DFT results

- model 2 of the a-SiO₂/a-InGaZnO₄ interface with a nearby oxygen vacancy, 6.6 Å from interface 1 on the amorphous InGaZnO₄ side: r²SCAN (remark: one site in one model; one charge is only metastable; the glass itself may hold the carrier; a nearby site is lower; a lower state of another sort isn't counted; a lower structure may be missing; the same calculation in HSE06 missed its lab check) transition level above valence band of amorphous InGaZnO4 (+2/+1) 1.67 eV